First-principles data

With r²SCAN, we obtain for heptachromium tricarbide (Cr₇C₃) [Pnma, orthorhombic] a Cr 3d orbital occupancy per atom of 5.1, a Cr 3d-band center vs. E_F (occupied states) of -2.58 eV, a C 2p orbital occupancy per atom of 3.3 and a C 2p-band center vs. E_F (occupied states) of -5.21 eV.